DFT results

formula	space group	system	method	remark	luminescence band width at 300 K for capture of a hole by the defect with charge -1 [eV]
Be5Te3Se2	I-4m2	Co on Be's site, site 4e at 0 0 0.2	r2SCAN with HSE06 band edges	further charges may be stable	0.26